At the DFT-HSE06 level, S on Ge's site next to interstitial F in diamond-cubic Ge [Fd-3m] (net spin 1 μB at charge 0 and 0 μB at charge -1) (remark: one charge is never the lowest (negative U); it has rearranged away from the named sites; such values missed their lab check) shows a relaxation energy (charge 0, from the geometry of charge -1) of 0.47 eV.

At the DD-r2SCAN level, Ag on the Al site in wurtzite aluminum nitride [P6₃mc] (net spin 3 μB at charge +1 and 2 μB at charge 0) (remark: such values missed their lab check) shows a relaxation energy (charge +1, from the geometry of charge 0) of 0.51 eV, a Huang Rhys factor (charge +1, from the geometry of charge 0) of 8.3, an effective phonon energy (charge +1, along the +1/0 configuration coordinate) of 47 meV, a relaxation energy (charge 0, from the geometry of charge +1) of 0.52 eV, a Huang Rhys factor (charge 0, from the geometry of charge +1) of 8.3 and an effective phonon energy (charge 0, along the +1/0 configuration coordinate) of 50 meV.

At the DFT-HSE06 level, W on Al's site in alpha-Al2O3 [R-3c] (net spin 1 μB at charge +2 and 2 μB at charge +1) (remark: a lower state was found; such values missed their lab check) shows a relaxation energy (charge +2, from the geometry of charge +1) of 1.17 eV, a Huang Rhys factor (charge +2, from the geometry of charge +1) of 14, an effective phonon energy (charge +2, along the +2/+1 configuration coordinate) of 75 meV, a relaxation energy (charge +1, from the geometry of charge +2) of 1.21 eV, a Huang Rhys factor (charge +1, from the geometry of charge +2) of 15 and an effective phonon energy (charge +1, along the +2/+1 configuration coordinate) of 74 meV.

At the DD-r2SCAN level, the Al-vacancy pair (Al(Si)–V(Si)) in 4H-silicon carbide (on the hexagonal site of Si and the quasi-cubic site of Si, net spin 3 μB at charge -2 and 2 μB at charge -3) (remark: the spin is unsure; the pair isn't bound at some charges; such values missed their lab check) shows a relaxation energy (charge -2, from the geometry of charge -3) of 0.36 eV, a Huang Rhys factor (charge -2, from the geometry of charge -3) of 5.3, an effective phonon energy (charge -2, along the -2/-3 configuration coordinate) of 59 meV, a relaxation energy (charge -3, from the geometry of charge -2) of 0.38 eV, a Huang Rhys factor (charge -3, from the geometry of charge -2) of 5.3 and an effective phonon energy (charge -3, along the -2/-3 configuration coordinate) of 63 meV.

At the DFT-r2SCAN level, the vacancy-H pair (V(Si)–Hᵢ) in beta-silicon nitride (net spin 0 μB at charge -1 and 1 μB at charge -2, in a metastable form at charge -2) (remark: one charge is never the lowest (negative U); from an extrapolated curve; such values missed their lab check) shows a relaxation energy (charge -1, from the geometry of charge -2) of 1.60 eV.

According to HISS, Cd on a lattice site in silicon-I (net spin 2 μB at charge 0 and 1 μB at charge -1) (remark: the spin is unsure; such values missed their lab check) has a relaxation energy (charge 0, from the geometry of charge -1) of 0.14 eV, a Huang Rhys factor (charge 0, from the geometry of charge -1) of 7.5, an effective phonon energy (charge 0, along the 0/-1 configuration coordinate) of 19 meV, a relaxation energy (charge -1, from the geometry of charge 0) of 0.17 eV, a Huang Rhys factor (charge -1, from the geometry of charge 0) of 7.4 and an effective phonon energy (charge -1, along the 0/-1 configuration coordinate) of 23 meV.

According to HISS, the Cd-Cd pair (Cd(Ga)–Cd(Ga)) in wurtzite gallium(III) nitride [P6₃mc] (net spin 3 μB at charge +1 and 2 μB at charge 0) (remark: the spin is unsure; such values missed their lab check) has a relaxation energy (charge +1, from the geometry of charge 0) of 0.45 eV, a Huang Rhys factor (charge +1, from the geometry of charge 0) of 12, an effective phonon energy (charge +1, along the +1/0 configuration coordinate) of 29 meV, a relaxation energy (charge 0, from the geometry of charge +1) of 0.60 eV, a Huang Rhys factor (charge 0, from the geometry of charge +1) of 14 and an effective phonon energy (charge 0, along the +1/0 configuration coordinate) of 35 meV.

According to HISS, Mo on the Zn site in wurtzite zinc(II) oxide (net spin 1 μB at charge +3 and 2 μB at charge +2) (remark: such values missed their lab check) has a relaxation energy (charge +3, from the geometry of charge +2) of 1.10 eV, a Huang Rhys factor (charge +3, from the geometry of charge +2) of 29, an effective phonon energy (charge +3, along the +3/+2 configuration coordinate) of 34 meV, a relaxation energy (charge +2, from the geometry of charge +3) of 1.18 eV, a Huang Rhys factor (charge +2, from the geometry of charge +3) of 31 and an effective phonon energy (charge +2, along the +3/+2 configuration coordinate) of 35 meV.